compound  system  method  remark  d_Si–H of the adsorbed species [Å]
SiH4 adsorbed on Si-terminated CoSi2(111) precovered with 3.4 (EtCp) per nm²  1.49 nm² cell  rev-vdW-DF2  the layer has a lower arrangement that the search missed  1.49